{"formula": "intermetallic CoAl", "sg": "Pm-3m", "case": "point defect Br_i, P_Br2 = 1 bar, solid solution only, compounds not considered", "xc": "r2SCAN", "remark": "not checked against measurements; run without spin, though r2SCAN would give the crystal moments; the small cell strains the interstitial, raising its energy", "log₁₀ ceq (dissolved Br atoms per host atom, T = 100 °C)": -147.2, "log₁₀ ceq (dissolved Br atoms per host atom, T = 400 °C)": -83.6, "log₁₀ ceq (dissolved Br atoms per host atom, T = 800 °C)": -54.1}
{"formula": "Mo3Si (molybdenum silicide)", "sg": "Pm-3n", "case": "point defect Br_i, P_Br2 = 1 bar, solid solution only, compounds not considered", "xc": "RPBE on rescaled r2SCAN geometries", "remark": "not checked against measurements; the small cell strains the interstitial, raising its energy", "log₁₀ ceq (dissolved Br atoms per host atom, T = 100 °C)": -137.4, "log₁₀ ceq (dissolved Br atoms per host atom, T = 400 °C)": -78.3, "log₁₀ ceq (dissolved Br atoms per host atom, T = 800 °C)": -50.9}
{"formula": "Ti2N (titanium nitride)", "sg": "P4_2/mnm", "case": "point defect Br_i, P_Br2 = 1 bar, solid solution only, compounds not considered", "xc": "r2SCAN", "remark": "not checked against measurements", "log₁₀ ceq (dissolved Br atoms per host atom, T = 100 °C)": -57.6, "log₁₀ ceq (dissolved Br atoms per host atom, T = 400 °C)": -34.0, "log₁₀ ceq (dissolved Br atoms per host atom, T = 800 °C)": -23.0}